{"compound": "InAlO3", "space_group": "C2/m", "system": "(001) surface, 5.9 Å film", "method": "PBE+D3(BJ)", "conduction band minimum below the vacuum level [eV]": 5.41}
{"compound": "(0001) rhombohedral ScInO3 surface", "space_group": "R-3", "system": "9.5 Å thick", "method": "HSE06 hybrid DFT", "IP [eV]": 7.40}